{"formula": "hexagonal NbCo2", "sg": "P63/mmc, hexagonal", "case": "-4.5% biaxial strain in the (10-10) plane, other dimensions held", "xc": "HSE06", "calculated band gap [eV]": 0.00, "measured": "unstrained NbCo2 (MgCu2 type, Fd-3m): band gap 0 eV (a metal, no gap)"}
{"formula": "orthorhombic Sn3Pb3C4Ge2", "sg": "Pmm2, orthorhombic", "xc": "TASK", "density of states within about 0.4 eV of the Fermi level [states/eV per atom]": 0.118}
{"formula": "rhombohedral AmBi", "sg": "R-3m, rhombohedral", "xc": "HISS", "net moment [μB per atom]": 0.00}
{"formula": "hexagonal LaGdNi4Ga2", "sg": "P-6m2, hexagonal", "xc": "PET-OMat-S (machine-learned potential)", "shear modulus (Hill average) [GPa]": 33.58, "Young's modulus (Hill average) [GPa]": 88.39, "elastic constant C11 [GPa]": 170.9, "elastic constant C12 [GPa]": 77.04, "elastic constant C13 [GPa]": 45.93, "elastic constant C33 [GPa]": 91.13}